First-principles data

restructured, hydroxylated h-La2O3(0001) surface bearing OH, after OH-to-F exchange at 10.0 sites per nm², A = 1.20 nm² per surface cell; r2SCAN+rVV10 (remark: a rebuilt layer, which a real surface needn't reach); energy of the highest occupied electronic state in the slab's upper half, with the vacuum level at zero: -6.08 eV; LUMO level of the upper half of the slab relative to vacuum: -1.85 eV
Si(100)-(2×1), with one Cl on each dimer atom, 1.18 nm² cell; r2SCAN+rVV10; energy of the highest occupied electronic state in the slab's upper half, with the vacuum level at zero: -6.19 eV; LUMO level of the upper half of the slab relative to vacuum: -4.91 eV
originally adsorbate-free amorphous InGaZnO4 following an uptake of 12.0 HBr per nm², A = 1.16 nm² per surface cell; r2SCAN+rVV10 (remark: a rebuilt layer, which a real surface needn't reach; one patch of a glass that a learned potential made); energy of the highest occupied electronic state in the slab's upper half, with the vacuum level at zero: -7.37 eV; LUMO level of the upper half of the slab relative to vacuum: -4.97 eV
initially bare bixbyite In2O3(111), after adsorbing 1.7 HBr per nm², 1.78 nm² cell; r2SCAN+rVV10; energy of the highest occupied electronic state in the slab's upper half, with the vacuum level at zero: -6.86 eV; LUMO level of the upper half of the slab relative to vacuum: -4.98 eV
initially bare rutile TiO2(110), after adsorbing 2.6 HBr per nm², 1.15 nm² cell; r2SCAN+rVV10 (remark: sensitive to the slab's thickness); energy of the highest occupied electronic state in the slab's upper half, with the vacuum level at zero: -7.19 eV; LUMO level of the upper half of the slab relative to vacuum: -5.57 eV
rearranged fluorinated β-Ga2O3(010) (terminal F and μ-F) + 0.7 adsorbed HF/nm², A = 1.37 nm² per surface cell; r2SCAN+rVV10 (remark: a rebuilt layer, which a real surface needn't reach); energy of the highest occupied electronic state in the slab's upper half, with the vacuum level at zero: -9.47 eV; LUMO level of the upper half of the slab relative to vacuum: -6.04 eV
initially clean MgO(100) with 2.8 adsorbed HCl molecules per nm², A = 1.41 nm² per surface cell; HSE06//r2SCAN+rVV10 (remark: a rebuilt layer, which a real surface needn't reach); energy of the highest occupied electronic state in the slab's upper half, with the vacuum level at zero: -7.85 eV; LUMO level of the upper half of the slab relative to vacuum: -2.06 eV
initially bare amorphous Al2O3, after adsorbing 2.7 HF per nm², 1.11 nm² cell; HSE06//r2SCAN+rVV10 (remark: a rebuilt layer, which a real surface needn't reach; one patch of a glass that a learned potential made); energy of the highest occupied electronic state in the slab's upper half, with the vacuum level at zero: -8.65 eV; LUMO level of the upper half of the slab relative to vacuum: -2.50 eV